Simulation summary

HSE06 on r2SCAN geometries run on amorphous oxide of Ga and Zn in the atomic ratio 5:1, Ga atom (neighbours O at 1.87, 1.88, 1.98, 1.99 and 2.01 Å; nearest metal Ga at 2.71 Å; 4.67 Å from the defect) at an O vacancy holding one H (charge 0; as H on metal; the missing O was bonded to 3 Ga and 1 Zn; nearest metals Ga at 1.6 Å, Ga at 1.9 Å, Ga at 2.3 Å, Zn at 2.7 Å and Ga at 3.4 Å) (remark: not checked against measurements; a learned potential made the glass; this method's Ga and In couplings were 30 to 70% too small in two measured radicals; the isotropic part lacks core polarization; this form is never the stable one in HSE06) finished: isotropic component of the ⁶⁹Ga hyperfine coupling tensor = 23.5 MHz, ⁶⁹Ga principal hyperfine coupling (smallest in magnitude) = 22.6 MHz, principal ⁶⁹Ga HFCC (middle in magnitude) = 22.7 MHz, gallium-69 principal hyperfine parameter A of largest magnitude = 25.3 MHz
HSE06 on r2SCAN geometries run on InGaZnO4 (amorphous), Zn atom (bonded to 5 O; 2.51 Å from the defect) at interstitial H (charge +1; as a hydroxyl; nearest metals Ga at 2.4 Å, Zn at 2.5 Å, Zn at 2.7 Å, Zn at 2.8 Å and Ga at 3.0 Å) (remark: such values missed their lab check; a learned potential made the glass) finished: zinc-67 quadrupolar coupling C_Q = 27.8 MHz
RPBE run on CoSi2 in Fm-3m, antimony interstitial (Sb_i) (remark: not checked against measurements; may not be converged with the cell's size) finished: relative formation energy of Sb (most stable site = 0) under extreme Co-rich conditions, at which a native defect forms at no energy cost = 4.79 eV, relative formation energy of Sb (most stable site = 0) under extreme Si-rich conditions, at which a native defect forms at no energy cost = 4.34 eV, relative formation energy of Sb (most stable site = 0) at chemical potentials midway between the two limits = 4.57 eV
transition-state theory on r2SCAN+rVV10 run on Si(100)-(2×1), with one NH2 and one H on each dimer, and every NH2 on the same side of the row, reaction N-H* + SiH(NMe2)3 → N-SiH(NMe2)2* + HNMe2 (first ligand exchange), 1.18 nm² cell (remark: this method missed its lab check on barriers) finished: log10(kf/s⁻¹) at 100 °C starting from the adsorbed pre-reaction complex = -3.9, log10(kf/s⁻¹) at 200 °C starting from the adsorbed pre-reaction complex = -0.6, log10(kf/s⁻¹) at 300 °C starting from the adsorbed pre-reaction complex = 1.5, log10(kf/s⁻¹) at 400 °C starting from the adsorbed pre-reaction complex = 3.0
HSE run on layer of (100)-oriented o-Hf0.5Zr0.5O2 with an amorphous SiO2 underlayer, Hf atom (bonded to 7 O at 2.05 to 2.27 Å; 2.7 Å from the defect's centre; 4.0 Å into the orthorhombic Hf0.5Zr0.5O2 from the interface) at interstitial H (charge +1; 4.0 Å into the orthorhombic Hf0.5Zr0.5O2 from the interface) in a stack (remark: one small model of the interface; the alloy is an ordered stand-in) finished: ground-state IAO charge of Hf = 1.53 e
HSE run on ferroelectric LiTaO3, boron substitutional on oxygen (B_O) finished: dNN(B–Ta) at q = -3 = 2.08 Å, distance of the B atom from the lattice site, charge -3 = 0.86 Å
optB88-vdW//rev-vdW-DF2 run on CH3CHO* + O* → CH2CHO* + OH* step on the (110) surface of Mo (remark: not checked against measurements) finished: ΔE_rxn (species adsorbed separately) = 0.65 eV
HSE run on N vacancy near the interface, SiO2 on Si3N4, interface 2, depth 0.3 Å into a-Si3N4, 3 silicon neighbors (remark: one site in one model; this method missed its lab check; includes rebonding) finished: mass-weighted atomic displacement on charge capture or emission, ΔQ (+1/-1) = 8.5 amu^½ Å
r2SCAN+rVV10 run on amorphous SiO2 with 4.1 OH per nm², C atom (bonded to H and 2 C; one of 4 alike) of intact adsorbed MgCp2, coverage 0.69 per nm² (remark: one small patch, and a learned potential made the glass; the surface is metastable, as it has a lower form; partly dissociated, with a bond stretched by over 18%) finished: bonded C–H distance = 1.08 Å, min. C-C bond distance = 1.40 Å, longest C–C bond length = 1.43 Å, height above the topmost non-hydrogen atom of the adsorbate-free surface = 2.2 Å
r2SCAN-D4//ωB97X-D3(BJ) run on dissociative electron ionisation of isolated HONO (products: NO, OH⁺, 2 e⁻), parent molecule: nitrous acid finished: thermochemical threshold Eth(0 K) = 15.13 eV
PBEsol ΔSCF on HSE06 geometries run on HfO2/SiO2/Si(001), O atom (bonded to 2 Si at 1.60 to 1.70 Å with an angle of 152°; 2.3 Å from the defect's centre; 1.0 Å into the amorphous SiO2 from the Si/SiO2 interface at the channel's upper face) at interstitial H (charge -1; 0.9 Å into the amorphous SiO2 from the Si/SiO2 interface at the channel's upper face) in a stack (remark: atoms' shifts narrowly missed their lab check; one small model of the interface) finished: O 1s CLS vs. the average BE in the interior of the defect-free a-SiO2 layer atop the channel = -1.58 eV, initial-state part of the O 1s shift (relative to the mean line inside the amorphous SiO2 on the channel's upper face without the defect) = -0.82 eV, final-state (screening) part of the O 1s shift (relative to the mean line inside the amorphous SiO2 on the channel's upper face without the defect) = -0.76 eV
transition-state theory on r2SCAN+rVV10 run on individual Mo atom on the (110) surface of W (remark: this method missed its lab check on barriers) finished: adatom hop rate per path along the easy diffusion direction at 25 °C = 0.033 s⁻¹, adatom hop rate per path along the easy diffusion direction at 100 °C = 19 s⁻¹, adatom hop rate per path along the easy diffusion direction at 250 °C = 27000 s⁻¹, adatom hop rate per path along the easy diffusion direction at 400 °C = 1.5e+06 s⁻¹
PBEsol + Landauer transport run on Zn at the Σ17 (410)[001] symmetric tilt grain boundary in fcc Cu, substitutional at Cu site, 1.26 solute atoms/nm² (remark: the same calculation in r2SCAN missed its lab check on pure metals' clean boundaries; may not be converged) finished: impurity-induced excess boundary resistance (resistance × area) = -0.010 fΩ m², specific resistance = 0.118 fΩ m², mean electron reflectance = 11.8 %, Landauer G/A = 1.004 ×10¹⁵ S/m²
LDA on r2SCAN geometries run on GaP in F-43m, intrinsic stacking fault on (111), under 3% compressive strain along the plane's normal, counting the work against that constant stress (remark: not checked against measurements) finished: planar fault energy = 63.2 mJ/m²
r2SCAN+rVV10 on rescaled rev-vdW-DF2 geometries run on H in place of one Al atom 5.3 Å below the Al-terminated Al3Ta(110) surface, H sits at the side of the vacancy, whose formation is included (remark: the same calculation in rev-vdW-DF2 missed its lab check on pure metals) finished: substitution energy (H taken from gaseous ½ H2, Al returned to solid Al) = 2.57 eV
PBEsol on r2SCAN+rVV10 geometries run on anatase TiO2 with 1 Si for Ti in 8 formula units, (101) film at -2% biaxial strain, space group Cm, the ideal anatase cell's axes (remark: this method missed its lab check) finished: aa component of the electronic dielectric tensor = 6.26, ε^∞_bb = 6.48, electronic (ion-clamped) permittivity along c = 5.97